* AgRh (Pm3̄m): PBEsol ΔH_f 0.48 eV/atom